Simulation summary

With r2SCAN+rVV10, we obtain for the reaction Ru(tmm)(CO)3 → C7H5O3Ru* + H* (by C-H scission; Ru(tmm)(CO)3 = tricarbonyl(trimethylenemethane)ruthenium) at a full inhibitor layer of 3-hexyne (bound by hexyne → C6H9* + ½ H2; 3.4 per nm²) on Co (0001), bare (supercell area of 1.47 nm²) a qB(reacting Co, TS) from Bader charge analysis of 0.15 e, a qB(reacting C, TS) from Bader charge analysis of -0.43 e and a qB(reacting H, TS) from Bader charge analysis of -0.14 e.